Computed values

| Compound | Symmetry | Method | Magnetic moment [Bohr magnetons per atom] |
|---|---|---|---|
| KCoO2 | P63/mmc | r2SCAN+rVV10 | 0.00 |
| TlYSe2 | R-3m | r2SCAN+rVV10 | 0.00 |